Calculated properties

| compound | case | functional | remark | result |
|---|---|---|---|---|
| gaseous RhF | name: rhodium monofluoride | ωB97M-V//ωB97X-D3(BJ) | a ground state's spin is unsure | weight of Rh-centered 5s orbitals in the relaxed anion's excess-electron orbital 73 %; weight of F-centered 2p orbitals in the relaxed anion's excess-electron orbital 5 %; weight of Rh-centered 4d orbitals in the relaxed anion's excess-electron orbital 4 %; residual weight of the relaxed anion's extra-electron orbital after projecting out the occupied free-atom shells 17 %; root-mean-square (RMS) radius of the orbital occupied by the extra electron in the geometry-optimized anion 2.3 Å |
| gaseous Rh(O2CH) | name: (formato)rhodium | ωB97M-V//ωB97X-D3(BJ) | a ground state's spin is unsure | weight of Rh-centered 5s orbitals in the relaxed anion's excess-electron orbital 78 %; weight of O-centered 2p orbitals in the relaxed anion's excess-electron orbital 5 %; residual weight of the relaxed anion's extra-electron orbital after projecting out the occupied free-atom shells 14 %; root-mean-square (RMS) radius of the orbital occupied by the extra electron in the geometry-optimized anion 2.3 Å |
| gaseous Rh(CNMe) | name: (methyl isocyanide)rhodium | ωB97M-V//ωB97X-D3(BJ) | - | weight of Rh-centered 5s orbitals in the relaxed anion's excess-electron orbital 54 %; weight of Rh-centered 4d orbitals in the relaxed anion's excess-electron orbital 40 %; root-mean-square (RMS) radius of the orbital occupied by the extra electron in the geometry-optimized anion 1.9 Å |
| gaseous Rh(CO) | name: carbonylrhodium | ωB97M-V//ωB97X-D3(BJ) | - | weight of Rh-centered 5s orbitals in the relaxed anion's excess-electron orbital 52 %; weight of Rh-centered 4d orbitals in the relaxed anion's excess-electron orbital 43 %; root-mean-square (RMS) radius of the orbital occupied by the extra electron in the geometry-optimized anion 1.9 Å |